Simulation summary

tetragonal MgNi₆ScTi₄ in I4/mmm, No. 139, ε_[110] = -1.6%, uniaxial | DFT-PBEsol | density of states within about 0.4 eV of the Fermi energy 1.044 states/eV per atom | ΔE vs. the undeformed cell 1.022 meV atom⁻¹ | uniaxial normal stress (compression negative) -1.408 GPa
Pt3CuAl2 in P3m1, on the lattice of Ni3CuAl2 | MACE-MPA-0 (machine-learned potential) | elastic constant C44 115.2 GPa | Hill-averaged Poisson ratio 0.368 | speed of sound (longitudinal, polycrystalline) 6.313 km/s | transverse sound velocity vt of the polycrystalline aggregate 2.884 km/s | Debye temperature derived from elastic moduli 420.7 K
trigonal PtSe₄Ta in P3̄m1, No. 164, P3̄m1 site ordering, fraction of unlike pairs = 50% | MS-B86bl (remark: doubtful: it includes the strain energy of another functional's geometry) | ΔHf -0.4 eV/atom
tetragonal AsSU in P4/nmm, No. 129 | MACE-MPA-0 (machine-learned potential) | elastic constant C44 62.47 GPa | Hill-averaged Poisson ratio 0.223 | speed of sound (longitudinal, polycrystalline) 4.353 km/s | transverse sound velocity vt of the polycrystalline aggregate 2.600 km/s | Debye temperature derived from elastic moduli 315.5 K
monoclinic Ni₂Te₆V in C2/m, No. 12, under 6 GPa | r²SCAN+D3(BJ) | magnetization M 0.2 μB per atom
orthorhombic aluminum selenide (Al₂Se₃) in Pna2₁, No. 33, ε = +1.6% along [100], all other strain components zero | DFT-PBEsol | average electron effective mass 0.12 mₑ
tetragonal GaIr₂W in P4/mmm, No. 123 | vdW-DF-cx | density of states within about 0.2 eV of the Fermi energy 0.377 states/eV per atom | Fermi velocity averaged over the Fermi surface 6.952 10⁵ m/s
hexagonal Ge₂HfNb in P6̄m2, No. 187, under 5 GPa | v2-sregTM | calculated bandgap energy 0.0 eV
monoclinic KPb₂Rb₃Zn₂ in Pm, No. 6, under biaxial strain of -2.25% in the (001) plane, other dimensions fixed | CAM-B3LYP | calculated smallest direct gap 3.079 eV
triclinic C₁₃H₆Se₁₂ in P1̄, No. 2, fixed C₁₃H₆S₁₂ cell | HSE06+D3(BJ) (remark: doubtful) | calculated bandgap energy 0.5 eV
SrCdCu4O6 in Pmm2 | DFT-r2SCAN | average volume per atom 13 A^3/atom
trigonal cadmium nitride (Cd₃N₂) in P3̄m1, No. 164 | DFT-PBEsol | density of states within about 0.2 eV of the Fermi energy 0.099 states/eV per atom
cubic GeHfNSc₆ in F4̄3m, No. 216 | PET-OMat-S (machine-learned potential) | speed of sound (longitudinal, polycrystalline) 4.674 km/s | transverse sound velocity vt of the polycrystalline aggregate 2.554 km/s | Debye temperature derived from elastic moduli 311.9 K
Mg2Hf2SbAs in Cmcm, -0.5% biaxial strain in the (001) plane | DFT-PBEsol | density of states within about 0.4 eV of the Fermi energy 0.421 states/eV per atom | ΔE vs. the undeformed cell 0.702 meV atom⁻¹ | mean in-plane stress (negative in compression) -1.047 GPa
Zn4SnGeO8 in C2/m | DFT-r2SCAN | E_onset (α = 10 μm⁻¹) 3.925 eV | reflectance (589 nm) 12.08 % | n at 589 nm 2.065 | Im(ñ) at 589 nm 0.011 | n at 193 nm 2.174 | Im(ñ) at 193 nm 0.471
rhombohedral HfS₃SeW in R3m, No. 160, fixed TiWS₃Se cell | HSE06+D3(BJ) | calculated bandgap energy 0.0 eV
orthorhombic CuIrMoW in Pmm2, No. 25 | DFT-r2SCAN | average volume per atom 14 A^3/atom
tetragonal barium tungstate | DFT-PBEsol | calculated smallest direct gap 4.652 eV
monoclinic PtS₄V in P2/m, No. 10 | r²SCAN+rVV10 | average volume per atom 18 A^3/atom
tetragonal CoHf₅Os₄ in P4/mmm, No. 123, ε_biax = +1.5% in the (001) plane | AM05 | density of states within about 0.2 eV of the Fermi energy 0.350 states/eV per atom
monoclinic AgSSeY in P2₁, No. 4, under 6 GPa | DFT-HSE06 | calculated smallest direct gap 1.845 eV
hexagonal C₂GaTa₃ in P6₃/mmc, No. 194 | PET-OMAD-S (machine-learned potential) | elastic constant C44 149.8 GPa | Hill-averaged Poisson ratio 0.276 | speed of sound (longitudinal, polycrystalline) 5.163 km/s | transverse sound velocity vt of the polycrystalline aggregate 2.871 km/s | Debye temperature derived from elastic moduli 405.1 K
monoclinic C₂₀H₁₈ in C2, No. 5, under 4.5 GPa | rVV10 | wavenumber of the lowest-lying optical phonon at the Brillouin zone centre (negative if imaginary) 67.67 cm^-1
trigonal Al₃Ni₅ in P3m1, No. 156 | PBEsol+DMFT | largest paramagnetic-state d-shell local moment at long times 0.380 μB | max. d-shell μ_inst 1.040 μB | quasiparticle mass enhancement 1/Z 2.143
orthorhombic HgPbSe₄Sn₂ in Cmmm, No. 65 | DFT-r2SCAN | energy relative to the ordered P2/m structure -0.706 meV atom⁻¹
Ir4Mn in C2/m | rMS-RPBEl | magnetization M 0.0 μB per atom
tetragonal Al₄FeMn₃ in P4/mmm, No. 123 | PET-OMat-S (machine-learned potential) (remark: doubtful: it relaxed to a cell whose proportions differ from the given one's by over 8%) | ΔHf -0.3 eV/atom
trigonal Ni₂RuSi₄W₂ in P3m1, No. 156 | WC | density of states within about 0.2 eV of the Fermi energy 0.427 states/eV per atom
tetragonal Al₃Co₃Ta₂ in P4mm, No. 99 | GAM | average volume per atom 14 A^3/atom
trigonal Se₈Sn₃V in P3̄m1, No. 164, ε_biax = -2.25% in the (0001) plane | DFT (LDA) | density of states within about 0.4 eV of the Fermi energy 0.358 states/eV per atom | DOS spin polarization near EF 49.38 % | largest local magnetic moment (spin contribution) 1.229 μB
tetragonal Ca₂O₄V in I4/mmm, No. 139 | DFT (LDA) (remark: doubtful: it includes the strain energy of another functional's geometry) | ΔHf -3.2 eV/atom
orthorhombic AuI₄Li₃ in Amm2, No. 38 | DFT-HSE06 | D_calc 4.553 g/cm^3 | ⟨dNN⟩ 2.770 angstrom | unit-cell parameter a 4.581 angstrom | b 9.066 angstrom | c-axis length 12.74 angstrom | ⟨dNN⟩ (Au site, 4-fold coordination) 2.813 angstrom